Simulation summary

formula & space group & case & functional & calculated largest spacing between adjacent energy levels near the Fermi level [eV] & calculated electronic gap between occupied and empty levels [eV] \\
\hline
HfVF$_6$ & #225 & v$_\text{F}$ (q = 0), simulation box of 32 atoms & DFT-PBEsol & 0.463 & 0.463 \\